amorphous SiO2 with 4.1 OH per nm², band of the symmetric Si-O stretch of O bonded to two Si (mixed with the motion of the slab's own bonds; rock of CH2 bonded to C and Si; one mode per cell) at the reacting site before the step O-H* + O-Si(nPr)Cl2* → (O)2Si(nPr)Cl* + HCl (earlier: Si(nPr)Cl3 binds at O-H and loses Cl as HCl), 1.5 nm² cell
functional: GGA-PBEsol
remark: not checked against measurements; one small patch, and a learned potential made the glass; less sure, as it couples to atoms that were held
I_IR per cell (E ⊥ surface): 19 km/mol